Simulation summary

compound & space group & system & theory & remark & substitution energy [eV] \\
\hline
tetragonal Pb₇SnS₈ & I4/mmm, tetragonal & In_Pb (site 1 of 2), 1/14 substitution & DFT-LDA & doubtful: it includes the strain energy of another functional's geometry & 0.31 \\